Simulation summary

| formula | space group | case | theory | remark | result |
|---|---|---|---|---|---|
| β-Si3N4(0001) surface with 6.0 NH2 groups and 6.0 NH groups per nm² | - | etch step (*N)2Si(OH)2 + HF(g) → (*N)SiF(OH)2 + *NH (HF breaking the Si-N back bond; once the site has reacted with 1 H2O; the site also has a dative bond to *NH2), 1.50 nm² cell | RPBE//r2SCAN+rVV10 | not checked against measurements | energy of adsorption before reaction (negative = favourable) -0.54 eV |
| a-In-Zn-O (cation ratio In:Zn = 1:2) | - | O atom (bonded to 4 In; 2.95 Å from the defect) at an O vacancy (charge +2; the missing O was bonded to 2 In and 2 Zn; nearest metals Zn at 1.7 Å, In at 2.2 Å, In at 2.3 Å, Zn at 2.9 Å and Zn at 3.2 Å) | LAK on r2SCAN geometries | such values missed their lab check; a learned potential made the glass | ¹⁷O quadrupolar coupling constant C_Q 1.60 MHz |
| reaction SiH3N(CH3)2* → SiH2N(CH3)2* + H* on Si-terminated tetragonal MoSi2(112) precovered with 1.8 C6H6 per nm² | - | 1.65 nm² cell | rev-vdW-DF2 | the barrier may be too high, as the path starts above the reactants' lowest state | Si-H bond length in the transition state (breaking bond) 1.77 Å; rigid-slab imaginary frequency at the first-order saddle point, given as a positive number 96 1/cm; net charge on the adsorbate at the saddle point (Bader partitioning) -0.27 e; ΔE_ZPE‡ for the forward reaction -0.10 eV |
| amorphous In-Ga-Zn oxide (In:Ga:Zn = 1:4:1) | - | Zn atom (bonded to 4 O; 2.98 Å from the defect) at interstitial H (charge -1; as a hydroxyl; nearest metals Ga at 2.4 Å, Zn at 2.5 Å, Ga at 2.8 Å, In at 2.8 Å and Zn at 3.0 Å) | r2SCAN | such values missed their lab check; a learned potential made the glass; metals trap two of the electrons, and in HSE06 such forms are almost never as stable as charge +1 | ⁶⁷Zn quadrupole coupling constant (C_Q) -29.8 MHz; asymmetry parameter η of the electric field gradient tensor 0.76 |
| tetragonal GeO2 | - | N-Si pair (N_{O}–Si_{Ge}), charge 0, spin 1/2, about C2v symmetry, nucleus: N with 1 Si at 1.89 Å and 2 Ge at 1.93 Å, part of the defect and with the most spin | HSE06 | - | site-projected net spin of p character (PAW sphere) 0.585 electrons |
| bare non-crystalline InGaZnO4 | - | adsorbed InCp (with a ligand detached from its metal), coverage 0.86 per nm² | r2SCAN on r2SCAN+rVV10 geometries | one small patch, and a learned potential made the glass; partly dissociated, with a bond stretched by over 18% | E_vac(with adsorbate) − E_vac(without adsorbate) -0.63 eV |
| amorphous indium gallium zinc oxide with an atomic ratio of In:Ga:Zn = 5:1:6 | - | O atom (bonded to 2 In and 2 Zn; 3.96 Å from the defect) at interstitial H (charge -1; as H on metal; nearest metals In at 1.9 Å, In at 2.1 Å, Zn at 2.7 Å, Zn at 2.9 Å and In at 3.1 Å) | LAK on r2SCAN geometries | such values missed their lab check; a learned potential made the glass; usually not the lowest form at this charge | ¹⁷O quadrupolar coupling constant C_Q 2.90 MHz |
| Ge | Fd-3m | ordered alloy with selenium at a site fraction x = 1/16 on the germanium sublattice, neutral Ge15Se cell of symmetry F-43m, in shear on (111) along [11-2], other stresses relaxed | r2SCAN | - | ε_⊥ (normal to the slip plane) at shear strain γ = 1.4% 0.0 %; ε_⊥ (normal to the slip plane) at shear strain γ = 3.5% 0.1 %; ε_⊥ (normal to the slip plane) at shear strain γ = 7% 0.6 %; ε_⊥ (normal to the slip plane) at shear strain γ = 10.5% 0.8 %; ε_⊥ (normal to the slip plane) at shear strain γ = 14% 1.1 %; ε_⊥ (normal to the slip plane) at shear strain γ = 17.5% 1.2 % |
| bare monoclinic ZrO2(001) | - | ordered monolayer of the amine C12H27N (R-NH2 → RNH2*, R = dodecyl), 3.73 molecules per nm², 1 per cell | rev-vdW-DF2 | this kind of calculation missed its lab check; such changes were mostly too negative; the surface may rebuild to a lower form | work function change upon coating (vacuum level shift, no band bending) -2.32 eV |
| a-In-Zn-O (cation ratio In:Zn = 1:5) | - | O atom (bonded to 1 In and 4 Zn; 3.63 Å from the defect) at an O vacancy holding one H (charge +1; as H on metal; the missing O was bonded to 2 In and 2 Zn; nearest metals Zn at 1.9 Å, In at 2.2 Å, In at 2.4 Å, Zn at 2.7 Å and Zn at 3.6 Å) | LAK on r2SCAN geometries | such values missed their lab check; a learned potential made the glass; the sign means little, as η is near 1 | ¹⁷O quadrupolar coupling constant C_Q 2.66 MHz |
| formation of [Hf(C4H3O6)(H2O)5]⁺(aq) from [Hf(C4H4O6)(H2O)6]²⁺(aq) with release of H⁺ and H2O into solution | - | ligand, in any protonation state: L-tartrate | ωB97M-V/C-PCM//B3LYP-D4 with no outer waters and a literature proton hydration energy | the same calculation in ωB97M-V/SMD missed its lab check | −log K_a at 25 °C -9.2 |
| indium on the aluminum site near the interface of a-Al2O3 on a-In3GaZn2O8 | - | 5.3 Å into the amorphous Al2O3 from interface 1, at a site bonded to 5 O | r2SCAN | one site in one model; shallow levels aren't counted | charge state stable throughout the band gap of amorphous In3GaZn2O8 0.00 e |
| glassy Zn2SiO4 | - | reaction Zn-O + CH3OH → Zn-OCH3 + H-O of one molecule with one Zn-O bond, at one 2.05 Å bond picked for a low transition state and for a low product, with the attacked Zn bonded to 4 O, and the leaving O to 1 Si and 2 Zn at angles of 121° and 122° to the bond, with the molecule beside it, before it reacts | r2SCAN+rVV10 | a learned potential made the glass; other bonds change too | Bader effective charge of the Zn being attacked 1.37 e; net atomic charge of the leaving O from Bader analysis -1.48 e; AIM charge on the oxygen atom from the reactant molecule -1.20 e; QTAIM charge of the transferred H atom 0.65 e |
| ZnCl2* → ZnCl* + Cl* on W(110) | - | - | rev-vdW-DF2 | this method missed its lab check; no saddle was found on the path | energy of the highest point on the proposed path relative to the adsorbed reactant 0.00 eV |
| Ru substituting for Co at the coincidence interface of Si-terminated CoSi2(111) with Si-terminated 3C-SiC(111) | - | substituting on the most open Co site, one solute atom per 1.10 nm², matched at 9:13 surface cells, rotated by 13.9°, SiC strained by 1.5% and 1.5% | r2SCAN | not checked against measurements; an idealized interface, with no sites tried inside the SiC | segregation energy relative to a substitutional site in bulk CoSi2 (negative = favorable segregation) -0.78 eV |
| non-polar orthorhombic (Pbcn) Hf0.5Zr0.5O2 with C on 3.12% of the anion sites and compensating vacancies on 3.12% of the O sites | - | stress-free, one quasi-random Hf16Zr16C2O60 cell | PBEsol | not checked against measurements | computed band gap (counting any defect levels) 2.03 eV |
| NiSi2 | Fm-3m | vacancy-mediated migration of Al, on Si's site, paired with a vacancy of Si | RPBE on r2SCAN geometries | not checked against measurements; an upper bound; activation energies built on it missed their lab check | migration barrier in all three dimensions 1.24 eV; highest saddle-point energy for solute jumps, relative to the most stable solute–vacancy pair 1.04 eV |
| a-In-Ga-O (cation ratio In:Ga = 1:5) | - | In atom (neighbours O at 2.11, 2.14, 2.16 and 2.19 Å; H at 2.33 Å; nearest metal Ga at 2.85 Å; 2.17 Å from the defect) with the most spin in its sphere at an O vacancy with one H 2.8 Å away (charge 0; as H on metal; the missing O was bonded to 1 In and 2 Ga; the metals nearest to the vacant site are Ga at 2.1 Å, In at 2.2 Å, Ga at 2.6 Å, In at 2.8 Å and Ga at 3.2 Å) | HSE06 on r2SCAN geometries | not checked against measurements; a learned potential made the glass; this method's Ga and In couplings were 30 to 70% too small in two measured radicals; the isotropic part lacks core polarization; this form is never the stable one in HSE06 | ¹¹⁵In isotropic hyperfine coupling constant 4762 MHz; principal ¹¹⁵In hyperfine coupling constant of least magnitude 4679 MHz; principal ¹¹⁵In hyperfine coupling constant of intermediate magnitude 4687 MHz; principal value of A(¹¹⁵In) with the largest magnitude 4919 MHz |
| amorphous indium gallium zinc oxide with an atomic ratio of In:Ga:Zn = 1:3:6 | - | O atom (bonded to 4 Zn; 3.15 Å from the defect) at interstitial H (charge +1; as a hydroxyl; nearest metals Zn at 2.3 Å, Zn at 2.4 Å, Zn at 2.5 Å, Zn at 2.6 Å and In at 2.8 Å) | r2SCAN | not checked against measurements; a learned potential made the glass; includes a lasting rearrangement of the glass; without the cell's charged background, about 0.2 eV higher per unit of positive charge; with the core hole its sign may differ | O 1s BE shift (initial state only) vs. mean O BE of the defect-free film -0.16 eV; change in the atom's initial-state O 1s binding energy on introducing the defect -0.07 eV |
| the reaction Al(N(CH3)2)3* → Al(N(CH3)2)2* + N(CH3)2* on Al-terminated NiAl(100) | - | - | RPBE//rev-vdW-DF2 | this method puts whole depositions too far uphill | Δ_rE for separately adsorbed species -0.29 eV |
| HF-modified H-Si(111) (originally one H on each top Si, 5.2 HF/nm² added) | - | recoil ejection of H from the surface, kick along the outward normal to the H atom, which has 1 H-Si bond to the surface and lies 1.44 Å below the highest atom, 1.15 nm² cell at 0 K, one trajectory after a recoil of 4.168 eV | r2SCAN molecular dynamics | - | increase in potential energy at t = 68.38 fs 3.81 eV |
| amorphous HfO2 with 6.7 OH per nm² | - | Br atom (in Br3Si; bonded to Si; one of 3 alike) of reacted SiBr4 (split into Br3Si (on O) and Br (on Hf)), coverage 0.84 per nm² | r2SCAN ΔSCF on r2SCAN+rVV10 geometries | not checked against measurements; one small patch, and a learned potential made the glass; other products may be lower | ΔBE(Br 3d5/2) vs. Br bonded to Si in SiBr4(g) -2.05 eV; initial-state component of the Br 3d5/2 binding energy shift with respect to Br bound to Si in gaseous SiBr4 -1.33 eV; final-state effect on the Br 3d5/2 core-electron binding energy shift from Br bonded to Si in gaseous SiBr4 -0.72 eV |
| H abstraction from HCOOH* forming COOH* and H* on Ir(111) functionalized with 3.1 acac per nm² | - | 1.61 nm² cell, acac: acetylacetonate | r2SCAN+rVV10//rev-vdW-DF2 | the same calculation in rev-vdW-DF2 missed its lab check on clean surfaces' barriers; the layer rearranges into a lower form than its reference; the layer has a lower arrangement that the search missed; counts from the reactant's rearranged layer; the top may be too high, as its layer is in a higher form than the reactant's; the search may have missed a lower arrangement of the layer | transition-state energy relative to the adsorbed reactant 0.43 eV |
| a-Ga-Zn-O (cation ratio Ga:Zn = 1:2) | - | O atom (neighbours Zn at 1.86 Å (which has 3 O), Zn at 1.95 Å (4 O), Zn at 1.96 Å (4 O), Zn at 2.08 Å (4 O)), defect-free, quenched sample 6, 1 eV broadening, energy scale calibrated to ZnO's measured peak | r2SCAN with a full core hole | such values missed their lab check; a learned potential made the glass | rising-edge energy at 0.25 Mb in the O K-edge absorption spectrum 532.18 eV; center of mass of the O K-edge XAS spectrum between 528 and 548 eV 538.69 eV; energy of the 1st of 2 peaks in the oxygen K-edge X-ray absorption spectrum 535.4 eV; absorption peak position E_peak at the O K edge (peak 2 of 2) 544.8 eV |
| the reaction SiH3N(CH3)2* → N(CH3)2* + SiH3* on Si-terminated Mo3Si(110) precovered with 7.4 Br per nm² | - | 1.35 nm² cell | r2SCAN+rVV10//rev-vdW-DF2 | the same calculation in rev-vdW-DF2 missed its lab check on clean surfaces' barriers | transition-state energy relative to the adsorbed reactant 3.29 eV; saddle-point energy with respect to the gaseous reactant 2.85 eV |
| S diffusion along the Σ17 (410)[001] symmetric tilt grain boundary in fcc Cu | - | - | r2SCAN | this method missed its lab check | activation energy Q for diffusion parallel to [001], incl. any defect formation 0.61 eV; activation energy Q for diffusion parallel to [1-40], incl. any defect formation 1.40 eV |
| the aqueous cleavage of the Si-O bond of Si(CH2NH2)(OH)2-OSiH3 (a cluster model of a low-k film or a silane's monolayer) by acid hydrolysis with H3O⁺ | - | 3 further explicit waters, etchant at 1 mol/L, associative path | PBE0-D3(BJ)/SMD//B3LYP-D4 | this method missed its lab check; in ωB97M-V/SMD it lies below a neighboring minimum, so is no barrier from that side | free energy of activation from the separated reactants to the first transition state at 25 °C (Si–O bond formation with 2 hydrogen transfers) 16.6 kJ mol⁻¹; free-energy change from the separated reactants to the second transition state (Si–O bond scission accompanied by hydrogen transfer) at 25 °C 22.7 kJ mol⁻¹ |
| gas-phase conversion of Ga(C2H5)I2 to GaI3 via protonolysis by HI with release of C2H6 | - | - | ωB97M-V//ωB97X-D3(BJ) | - | reaction enthalpy ΔH_r (298 K) -118.3 kJ mol⁻¹; Gibbs free energy change for the reaction at 100 °C and 1 bar -112.9 kJ mol⁻¹; Gibbs free energy change for the reaction at 200 °C and 1 bar -111.4 kJ mol⁻¹; Gibbs free energy change for the reaction at 300 °C and 1 bar -109.8 kJ mol⁻¹; Gibbs free energy change for the reaction at 400 °C and 1 bar -108.0 kJ mol⁻¹ |
| amorphous In-Ga-Zn oxide (In:Ga:Zn = 3:2:1) | - | O atom (bonded to 1 In, 1 Ga and 2 Zn; to 1 Ga and 2 Zn without the defect; 3.76 Å from the defect) at an O vacancy holding one H (charge -1; as H on metal; the missing O was bonded to 1 In, 1 Ga and 2 Zn; nearest metals Ga at 1.8 Å, Zn at 1.8 Å, In at 2.4 Å, Zn at 2.4 Å and Ga at 2.6 Å) | r2SCAN | not checked against measurements; a learned potential made the glass; it may ionize in a larger cell; metals trap two of the electrons, and in HSE06 such forms are almost never as stable as charge +1; without the cell's charged background, about 0.2 eV higher per unit of positive charge; with the core hole its sign may differ | O 1s BE shift (initial state only) vs. mean O BE of the defect-free film 0.07 eV; change in the atom's initial-state O 1s binding energy on introducing the defect 0.05 eV |
| amorphous In-Ga-Zn oxide (In:Ga:Zn = 1:1:2) | - | O atom (bonded to 3 In and 1 Ga; 3.63 Å from the defect) at interstitial H (charge +1; as a hydroxyl; nearest metals Ga at 2.5 Å, In at 2.7 Å, Zn at 2.7 Å, Zn at 2.7 Å and Zn at 2.9 Å) | r2SCAN | such values missed their lab check; a learned potential made the glass | ¹⁷O quadrupolar coupling constant C_Q -2.66 MHz; asymmetry parameter η of the electric field gradient tensor 0.82 |
| beta-Ga2O3 | C2/m | Li-H pair (Li_{Ga}–H_{i}), on the Ga site with 4 O neighbours at a mean 1.84 Å, net spin 1 μB at charge +2 and 2 μB at charge +1 | HSE06 | the same atoms are lower as another defect | trap level E_t − E_v (2+/+) 0.63 eV; trap depth E_c − E_t (2+/+) 3.58 eV |
| Al2SbAs | P-4m2 | F substitutional on As (F_{As}), an ordered alloy | G₀W₀@r2SCAN + r2SCAN+rVV10 relaxation energies | spin-orbit coupling matters here, and is left out; not converged with the cell's size; not checked against measurements | trap level E_t − E_v (2+/0) 0.42 eV |